Crystal & Space group & System & Method & Remark & Result \\
\hline
LaMn3Rh4O12 & Im-3 & - & r²SCAN+U & - & energy above the convex hull 0.0 meV atom⁻¹; theoretical density 7.05 g cm⁻³ \\
SrSn2As2 & R-3m & - & r²SCAN+rVV10 & - & root-mean-square displacement of Sr along one axis at 298 K 0.101 angstrom; root-mean-square displacement of Sn along one axis at 298 K 0.102 angstrom; root-mean-square displacement of As along one axis at 298 K 0.094 angstrom \\
InV2O6 & P-1 & at 300 K & r²SCAN+U & - & median MFP of heat-carrying phonons 29 nm; median group velocity vg of the heat carriers 3.2 km/s; median relaxation time of heat-carrying phonons 8.1 ps \\
C6H16I4N2Pb & P21/c & - & r²SCAN+rVV10 & has imaginary modes & upper limit of the phonon spectrum 3266 cm⁻¹; highest LO phonon frequency at Γ 3266 cm⁻¹ \\
orthorhombic PdSe2 & Pbca & Pd 3d core level, reference: palladium, in space group 225 & r2SCAN & - & binding energy relative to the Fermi level 336.63 eV; core-level binding energy shift 1.55 eV; ΔBE (initial-state contribution) 0.99 eV; final-state screening contribution to the chemical shift 0.56 eV \\
Mg2CoV2O8 & Cmce & - & r²SCAN+U and HSE06 & - & εs 9.3 \\
Mg2InVN4 & Pmn21 & - & r2SCAN & - & elastic constant C11 239 GPa; elastic constant C12 111 GPa; elastic constant C13 102 GPa; elastic constant C22 229 GPa; elastic constant C23 93.8 GPa; elastic constant C33 212 GPa \\
Li2BeCl4 & Pnma & - & r2SCAN & - & εs 7.6 \\
OsPS & P21/c & 300 K & r2SCAN & - & κ_lat (a axis) 40 W/mK; b-direction phonon thermal conductivity kph 38 W/mK; lattice part of the thermal conductivity along c 44 W/mK \\
Ca3Fe2(SeO3)6 & R-3c & - & r²SCAN+U and HSE06 & - & ν of the strongest IR band 631 cm⁻¹; IIR of the strongest band 3687 km/mol; total infrared intensity 18766 km/mol; ωLO,max 871 cm⁻¹ \\
YAB (YAl3(BO3)4) & - & - & r2SCAN & - & ωLO,max 1467 cm⁻¹ \\
SrGe3S4 & Pm & - & r²SCAN+SOC & The undoped crystal's own electrons and holes change the coefficient by 10 μV/K or more up to 10¹⁸ per cm³ at 900 K, and the second set's often at heavier doping and lower temperature too. Those values hang on the gap, and on giving electrons and holes the same relaxation time. r2SCAN usually makes a gap too narrow. HSE06 gives these bands a gap of 1.19 eV & carrier concentration n = p in the undoped material at 600 K 9.1e+15 per cm³; carrier concentration n = p in the undoped material at 900 K 3.1e+17 per cm³ \\
IrS2 & Pnma & 600 K & r2SCAN & - & lattice heat conductivity 11 W/mK; lattice thermal conductivity without isotope scattering 11 W/mK; lattice thermal conductivity of a polycrystal with 100 nm grains 7.1 W/mK; lattice heat diffusivity 4.8 mm²/s; constant-volume volumetric heat capacity ρc_v 2.36 MJ/(m³ K); mode-heat-capacity-weighted average anharmonic linewidth as a percentage of frequency 0.82 \\
Cd4TeSe3 & P-43m & hole-type charge carriers & r²SCAN+SOC & The undoped crystal's own electrons and holes change the coefficient by 10 μV/K or more up to 10¹⁸ per cm³ at 900 K, and the second set's often at heavier doping and lower temperature too. Those values hang on the gap, and on giving electrons and holes the same relaxation time. r2SCAN usually makes a gap too narrow. HSE06 gives these bands a gap of 1.21 eV & highest power factor normalised by the relaxation time at 300 K 6.3 ×10¹⁰ W/(m K² s); highest power factor normalised by the relaxation time at 600 K 20 ×10¹⁰ W/(m K² s); highest power factor normalised by the relaxation time at 900 K 40 ×10¹⁰ W/(m K² s) \\
Na2P2S6 & P21/m & holes & r²SCAN+SOC & - & 900 K Seebeck coefficient when doped to 1e+18 carriers per cubic centimeter 805 uV/K; 900 K Seebeck coefficient when doped to 1e+19 carriers per cubic centimeter 607 uV/K; 900 K Seebeck coefficient when doped to 1e+20 carriers per cubic centimeter 408 uV/K; 900 K Seebeck coefficient when doped to 1e+21 carriers per cubic centimeter 210 uV/K \\
SiN2 & Pa-3 & hole-type charge carriers & HSE06+SOC & - & 900 K Seebeck coefficient when doped to 1e+18 carriers per cubic centimeter 772 uV/K; 900 K Seebeck coefficient when doped to 1e+19 carriers per cubic centimeter 574 uV/K; 900 K Seebeck coefficient when doped to 1e+20 carriers per cubic centimeter 376 uV/K; 900 K Seebeck coefficient when doped to 1e+21 carriers per cubic centimeter 182 uV/K \\